Within r²SCAN+rVV10, the neutral lithium vacancy in cubic LiMg₂Pt (Fm3̄m) (relative to the pure elements, supercell of 32 atoms) (remark: doubtful: it includes the strain energy of another functional's geometry) is found to have a defect formation enthalpy ΔHf of 0.5 eV.
When BN (cubic, F-43m) is measured, the electron affinity is -0.3 eV. Within HSE06@PBE, the (11-20) surface of w-BN (P63mc) (6.4 Å film) is found to have a conduction band minimum below the vacuum level of 2.3 eV.
Within HSE06@PBE, a (112̄0) slab of rhombohedral ordered PbS₀.₅Se₀.₅ (R3̄m) (film thickness 8.6 Å) is found to have a conduction band minimum below the vacuum level of 3.3 eV.
orthorhombic NiGe (Pnma) was studied in DFT (LDA), where its D(E) averaged from about 0.4 eV below to about 0.4 eV above EF equals 0.340 states/eV per atom.
Within DFT-PBE, orthorhombic RuRh₃ (Imm2) is found to have a mean separation ⟨d⟩ between rhodium and its 12 closest neighbors of 2.706 angstrom.
Within DFT-r2SCAN, monoclinic LaYTaNbO₈ (C2) is found to have a mixing energy relative to La₂TaNbO₈ and Y₂TaNbO₈ in the C2 structure of 12.75 meV/atom.
monoclinic LaLuY₂N₃F₃ (Pm) was studied in PET-MAD-S 1.6 (machine-learned potential), where its maximum zone-centre phonon frequency ω_max of the modelled cell equals 654.7 1/cm.
trigonal Cs₂AgGaCl₆ (P3̄m1) was studied in DFT-PBE, where its Hill-averaged shear modulus GH equals 4.07 GPa, its E_Hill equals 10.71 GPa, its elastic stiffness c11 equals 19.88 GPa, its elastic stiffness c12 equals 6.70 GPa and its elastic stiffness c13 equals 1.13 GPa.
Within DFT-PBEsol, a (101̄1) slab of rhombohedral Mo₂N (R3̄m) (film thickness 12.3 Å) is found to have an E_surf of 2.6 J m-2.
Within DFT-PBE, a sheet of HfSSe (P3m1) (2 layers) is found to have a conduction band minimum below the vacuum level of 5.0 eV.
Within DFT-r2SCAN, Zn4Sn2SiGeN8 (P1) is found to have a calculated E_gap of 1.7 eV.
Within PET-OMat-S (machine-learned potential), monoclinic TiMoNi₄ (C2/m) (remark: without LO-TO splitting) is found to have a maximum zone-center phonon frequency (no LO-TO splitting) of 274 1/cm.